boron incorporated interstitially at the coincidence phase boundary between (111)-oriented CoSi₂ and (111)-oriented cubic (3C) SiC with each terminated by Si (optimal segregation site, A = 1.10 nm² per solute, coincidence lattice of 9:13 surface meshes, azimuthal rotation 13.9°, SiC strained by 1.5% and 1.5%) was studied in r2SCAN (remark: an idealized interface, with no sites tried inside the SiC), where its shortest B-Si distance from the solute equals 1.97 Å, its shortest B-Co distance from the solute equals 2.25 Å, its Bader charge of the B solute equals -1.40 e and its Voronoi volume of the B solute equals 9.7 Å³. interstitial boron at the commensurate interface between tetragonal-phase WSi₂(110) and silicon-terminated 3C-SiC(111) (optimal segregation site, A = 0.71 nm² per solute, coincidence lattice of 4:9 surface meshes, azimuthal rotation 0.2°, SiC strained by -1.7% and -2.5%) was studied in r2SCAN (remark: an idealized interface, with no sites tried inside the SiC), where its shortest B-Si distance from the solute equals 1.88 Å, its shortest B-W distance from the solute equals 2.44 Å, its Bader charge of the B solute equals -2.30 e and its Voronoi volume of the B solute equals 10.1 Å³. B substituting for Si at the (111) twin boundary in MnP-type NiSi (most stable site, one solute atom per 1.14 nm²) was studied in r2SCAN, where its shortest B-Si distance from the solute equals 2.04 Å, its shortest B-Ni distance from the solute equals 2.07 Å, its Bader charge of the B solute equals -0.61 e and its Voronoi volume of the B solute equals 10.6 Å³.